Simulation summary

* ordered In$_{0.5}$Al$_{0.5}$N (P3m1, No. 156): HSE06@PBE calculated smallest direct gap 2.052 eV [experiment: In0.5Al0.5N (alloy, wurtzite, P63mc): optical gap = 2.56 eV (film, sputtered on sapphire, degenerate n-type 10^20-10^21 cm-3, Burstein-Moss shifted)]